crystal; case; method; remark; result
oxidation of the Ge–Si bond in GeH2(SiH3)-SiH3 (a cluster model of SiGe) by aqueous H2O2 in the presence of HF; 3 further explicit waters, etchant at 1 mol/L, its parts already together, one-step oxidation; LC-ωPBE-D3(BJ)/SMD//B3LYP-D4; this method missed its lab check; "ΔG(separated reactants → reactant complex) at 25 °C 29.8 kJ mol⁻¹; Gibbs energy of the transition state relative to the separated reactants (Ge-O forms, Si-O forms, Ge-Si breaks, O-O breaks and 4 H transfers, 25 °C) 134.4 kJ/mol; ΔG_PC relative to isolated reactants (T = 25 °C) -398.6 kJ mol⁻¹"
low-density a-InGaZnO4 model with ρ = 5.24 g·cm⁻³; "O atom (bonded to 2 Ga and 1 Zn; 2.99 Å from the defect) at an O vacancy (charge 0; the missing O was bonded to 2 In and 2 Zn; nearest metals In at 1.7 Å, Zn at 1.9 Å, In at 2.1 Å, Zn at 2.1 Å and Ga at 3.4 Å)"; r2SCAN; "such values missed their lab check; a learned potential made the glass"; "nuclear quadrupole coupling constant C_Q of ¹⁷O 3.96 MHz; electric field gradient asymmetry parameter 0.73"
bare W(110) versus amorphous Si3N4 with 4.3 NH2 and 4.3 NH per nm²; "initial uptake of WCl5 after the inhibitor acetylacetone (enol) (100 Pa; a layer with a one-molecule gap in each cell wherever it stays), precursor at 10 Pa"; transition-state theory on r2SCAN+rVV10 (no better than guessing on published processes); "this method missed its lab check on sticking probabilities; first steps on ideal surfaces, not a film's selectivity; one patch of a glass that a learned potential made; the slab has a lower form; this approach missed its lab check on selectivity; uptake on W(110) may be too high"; "log10 uptake rate on W(110) minus log10 uptake rate on Si3N4 at 250 °C 0.0; log10 uptake rate on W(110) minus log10 uptake rate on Si3N4 at 400 °C 0.0; log10 uptake rate on W(110) minus log10 uptake rate on Si3N4 at 550 °C 7.9"
isolated system of one neutral oxygen atom and one neutral potassium atom; lowest electronic state found, spin-unrestricted; scalar-relativistic r2SCAN; -; "number of unpaired electrons (n_α − n_β) at r = 0.8 Å 1; number of unpaired electrons (n_α − n_β) at r = 0.9 Å 1; number of unpaired electrons (n_α − n_β) at r = 1 Å 1; number of unpaired electrons (n_α − n_β) at r = 1.1 Å 1; number of unpaired electrons (n_α − n_β) at r = 1.2 Å 1; number of unpaired electrons (n_α − n_β) at r = 1.3 Å 1"
interstitial sodium near the interface of SiO2 on Si3N4; 2.9 Å into the amorphous SiO2 from interface 2, bonded to 6 O at charge +1; HSE06; one site in one model; "net spin magnetic moment in charge state +1 0.00 μ_B; closest-neighbor bond length of the Na atom, to O, charge state +1 2.372 angstrom; IAO charge of the Na atom, charge state +1 0.84 e"
HF + SiF(OH)(OSiH3)2 → SiH3(OH) + SiF2(OH)(OSiH3) (in water); undissociated molecules at 1 mol/L in pure water, no explicit solvent; r2SCAN-D4/SMD//B3LYP-D4; "checked against only a few measurements; the continuum hydrates HF too weakly"; G(products) − G(reactants) at 25 °C -25.7 kJ mol⁻¹
the reaction CH2* → CH* + H* on Ni(111); -; RPBE//rev-vdW-DF2; -; transition-state energy relative to the adsorbed reactant 0.32 eV
CH3NH2(ads) → CH2NH2(ads) + H(ads) on Al-terminated θ-phase CuAl2(001); -; r2SCAN+rVV10//rev-vdW-DF2; the same calculation in rev-vdW-DF2 missed its lab check; "transition-state energy relative to the adsorbed reactant 1.59 eV; E_a,app (from the gas-phase reactant) 0.36 eV"
Si(100)-(2×1):H,NH2 (one of each per dimer, NH2 at the same end of every dimer in a row); "band of the symmetric N-H stretch of NH2 bonded to Si (the higher in wavenumber of 2 such; one mode per cell) at the reacting site after the step N-H* + MoO2Cl2 → N-MoO2Cl* + HCl, 1.2 nm² cell"; rev-vdW-DF2; "not checked against measurements; the product may have lower forms"; infrared intensity I_⊥ (per cell, field perpendicular to the surface plane) 1.6 km/mol
two H trapped at one O vacancy in amorphous In–Ga–Zn–O with an In:Ga:Zn cation ratio of 4:1:1; mean over sites; DD-PBE0; "a learned potential made the glass; not checked against measurements; in r2SCAN it would probably ionise first at some sites; a larger cell would probably lower r2SCAN's barrier at most sites"; minimum activation barrier for one-step recombination of two metal-bound H into H2 at charge 0 1.41 eV
bare (110)-oriented molybdenum surface; "C atom (in CH2; bonded to 2 H, and to 3 Mo of the surface) of the adsorbed product of the step Me* → CH2* + H* (earlier: Me is adsorbed alone), coverage 0.89 per nm²"; r2SCAN ΔSCF on r2SCAN+rVV10 geometries; the product may have lower forms; E_B(C 1s) (E_F = 0, calibrated to one experimental line) 283.34 eV
interstitial Ru atom in borosilicate glass with a B:Si ratio of 4:15; charge 0, mean over cells; DD-PBE0 on r2SCAN geometries; "not checked against measurements; the glass is a bond-switching model"; migration energy barrier to a distance of 10 Å, referenced to the lowest site 0.89 eV